Calculated properties

Calculations on 2H-SnS2 (P-3m1, #164) with PBEsol on HSE06 bands + spin-orbit coupling yield a hole mobility at 300 K (in the basal plane) of 5.692 cm²/(V s), a hole mobility at 300 K (along c) of 36.11 cm²/(V s), a hole mobility at 300 K (in the strained plane, on average) of 5.692 cm²/(V s) and a hole mobility at 300 K (normal to the strained plane) of 36.11 cm²/(V s).
Calculations on rhombohedral B2AsSb (R3m, #160) with PBEsol on HSE06 bands + spin-orbit coupling yield a hole mobility at 300 K (in the basal plane) of 4097 cm²/(V s), a hole mobility at 300 K (along c) of 1224 cm²/(V s), a hole mobility at 300 K (along the stress) of 1224 cm²/(V s) and a hole mobility at 300 K (across the stress, on average) of 4097 cm²/(V s).
With PBEsol on HSE06 bands + spin-orbit coupling, we obtain for wurtzite GaN (P63mc) a hole mobility at 300 K (in the basal plane) of 65.09 cm²/(V s), a hole mobility at 300 K (along c) of 49.62 cm²/(V s), a hole mobility at 300 K (in the strained plane, on average) of 65.09 cm²/(V s) and a hole mobility at 300 K (normal to the strained plane) of 49.62 cm²/(V s). When it is measured, the hole mobility is 30 cm²/(V s) (wurtzite), the hole mobility is 30 cm²/(V s) (wurtzite, 300 K) and the hole mobility is 0.001 m²/(V s), or 10 cm²/(V s) (298 K, low field).